{"compound": "interstitial O in amorphous InGaZnO4", "system": "at a site where it rests at charge 0 as a peroxide ion, with O bonded to Ga at 2.00 Å, Zn at 2.28 Å, and O bonded to Ga at 1.93 Å, Zn at 2.14 Å, In at 2.43 Å", "method": "HISS", "remark": "a learned potential made the glass; not checked against measurements, and a related check on crystals missed; a single hole may be bound too weakly; one site in one model", "(0/-1) charge transition level below the CBM [eV]": 1.08, "(-1/-2) charge transition level below the CBM [eV]": 1.61, "(0/-1) charge transition level above the VBM [eV]": 2.18, "(-1/-2) charge transition level above the VBM [eV]": 1.65}